Calculated properties

Formula, Symmetry, experiment, Theory, Remark, Result
W10O29, P2/m, "density 7.16 g/cm³ (β, theoretical (X-ray) density)", r2SCAN+U, -, density 7.08 g/cm³
RbInCrCl6, C2, -, HSE06, -, sizes of the largest moments within atomic spheres (Cr) 3.46 μB
Tl2AgF7, Cmmm, -, r2SCAN, -, volume 15.8 Å³/atom
Sc2RhGe3, Cm, -, r2SCAN, -, mean interband ε2 from 800 to 2500 nm 46
TlCaNdCl6, P-31c, -, HSE06, 4f levels left out, computed band gap 5.16 eV
Na3Sc3NpSe8, R-3m, -, r2SCAN+rVV10, -, electron mass (in the ab plane) 3.0 m_e
LaCoZn2Ga, P4/mmm, -, r2SCAN, -, states at the Fermi level 0.32 per eV per atom
BiSnSbO6, P-31c, -, r2SCAN, -, quadrupole coupling size (O) 5.78 MHz; highest NQR line (O) 1.67 MHz
V3GaC2, P6_3/mmc, -, r2SCAN, -, wavelength (dip in reflectance) 480 nm; reflectance (dip in reflectance) 45 %
Li2Cr2PaO7, Cm, -, r2SCAN+U, -, nearest neighbours (Cr–O) 1.82 Å; nearest neighbours (Li–O) 1.93 Å; nearest neighbours (Pa–O) 2.01 Å
C7H12Cl6N6O6, C2, -, HSE06, -, computed least direct gap 5.49 eV; computed band gap with spin-orbit coupling 5.45 eV
RbK2IF8, I-4m2, -, r2SCAN, -, electron density of states mass 3.2 m_e; effective density of conduction states at 300 K 1.5e+20 per cm³; distance to the next conduction band 0.10 eV; hole mass 11 m_e; hole density of states mass 14 m_e; effective density of valence states at 300 K 1.3e+21 per cm³
Ba2AgO2Br, R-3m, -, r2SCAN+rVV10, -, quadrupole coupling size (Br) 18.1 MHz; highest NQR line (Br) 9.07 MHz
RbAsCl6, F-43m, -, r2SCAN with spin–orbit coupling, -, valence split off energy 0.070 eV; valence spin splitting 0.00 meV; conduction spin splitting 0.00 meV
PdPt2Zn8, Immm, -, r2SCAN, -, elastic constant (C44) 60.4 GPa; elastic constant (C55) 70.9 GPa; elastic constant (C66) 24.2 GPa
AgBiSe2, R-3m, -, r2SCAN+rVV10, -, mean Bader charge (Ag) 0.30 e; mean Bader charge (Bi) 1.21 e; mean Bader charge (Se) -0.75 e
NiRh3Pt4, C2/m, -, r2SCAN, -, nearest neighbours (Ni–Pt) 2.66 Å; nearest neighbours (Rh–Pt) 2.68 Å; nearest neighbours (Rh–Rh) 2.72 Å
CdMo6S8, R-3, -, r2SCAN, -, reflectance (450 nm) 45 %; reflectance (550 nm) 40 %; reflectance (633 nm) 44 %; reflectance (650 nm) 44 %
C15H14F2N2O, P2_12_12, -, r2SCAN+rVV10, -, electron density of states mass 2.8 m_e; effective density of conduction states at 300 K 1.2e+20 per cm³; distance to the next conduction band 0.00 eV; hole mass 8.4 m_e; hole density of states mass 7.3 m_e; effective density of valence states at 300 K 5e+20 per cm³
Sc6GeAs5, C2/m, -, r2SCAN, -, colour CIELAB (L*) 68; colour CIELAB (a*) -1; colour CIELAB (b*) -1; colour CIELAB (C*) 2
Cs4La3CeS8, R-3m, -, r2SCAN+rVV10, -, mean electron mass 0.64 m_e
Y7NBr12, R-3, -, HSE06, -, computed band gap 0.00 eV
Mg2AgSn, P4/mmm, -, r2SCAN, -, resistivity times mean free path along worst axis 9.96 ×10⁻¹⁶ Ω m²
Y2ScZrAs4, P2/m, -, r2SCAN, -, elastic constant (C46) 21.7 GPa
Ba2CaC6O6N6, R-3, -, r2SCAN, -, gap slope with pressure 0.3 meV/GPa; computed gap slope with log volume -0.02 eV; computed least direct gap slope with log volume 0.00 eV; hydrostatic bulk modulus 49.4 GPa
Mo2Mn3Co, R-3m, -, r2SCAN, -, energy of formation 0.10 eV/atom
LaPd2Au, Pmma, -, r2SCAN, -, elastic constant (C44) 38.0 GPa; elastic constant (C66) 38.1 GPa
ordered Ba0.8Ca0.2Te, R-3m, -, HSE06, -, computed least direct gap 2.75 eV; computed band gap with spin-orbit coupling 1.93 eV; computed least direct gap with spin-orbit coupling 2.48 eV
YHfP2, R-3m, -, r2SCAN, -, absorption of a small sphere in water (400 to 700 nm) 13 μm²/μm³; absorption of a small sphere in water (700 to 1350 nm) 15 μm²/μm³
Ca2TiPt4Ge3, P-4m2, -, r2SCAN, -, unscreened plasma energy of free electrons 2.94 eV; least unscreened plasma energy over polarisations 2.72 eV; lowest plasmon 15.05 eV; sunlight absorbed by an opaque piece 48 %; daylight through a 10 nm film 25 %; width of hyperbolic range 0.00 eV
Nb3Cr3N, Fd-3m, -, r2SCAN, -, mean Bader charge (Nb) 0.92 e; mean Bader charge (Cr) -0.33 e; mean Bader charge (N) -1.78 e
ordered Ba0.5Ca0.5S, P6_3/mmc, -, r2SCAN+rVV10, -, elastic constant (C11) 85.6 GPa; elastic constant (C12) 34.7 GPa; elastic constant (C13) 32.7 GPa; elastic constant (C33) 105 GPa; elastic constant (C44) 37.2 GPa